Calculated properties

r2SCAN predicts that rock salt GaN with Mg on 16.7% of the cation sites and Ti on 16.7% of the cation sites (stress-free, one quasi-random Ga32Mg8Ti8N48 cell) (remark: not checked against measurements) has a lattice constant a of 4.244 Å.